Computed values

DFT (PBEsol) run on Ti-Zn-Al-In compound Ti6Zn2Al3In (I4mm) finished: polycrystalline longitudinal elastic wave velocity v_l = 6.184 km/s, polycrystalline shear wave velocity = 3.463 km/s, Debye temperature derived from elastic moduli = 456.7 K
DFT (PBEsol) run on Ta-Mn-Pt compound TaMn4Pt (F-43m) finished: polycrystalline longitudinal elastic wave velocity v_l = 5.734 km/s, polycrystalline shear wave velocity = 2.917 km/s, Debye temperature derived from elastic moduli = 422.5 K